Calculated properties

Crystal  Theory  Remark  Shortest distance to an Ru atom at the bottom of the step [Å]  net Bader charge at the bottom of the step [e]  Magnitude of the Hirshfeld-partitioned spin moment at the step foot [Bohr magnetons]
a single Ru adatom at a B step (with a triangular microfacet), with Ta in every third site of its edge, of Ru(0001)  PBEsol  the added element's arrangement is assumed  2.46  -0.26  0.00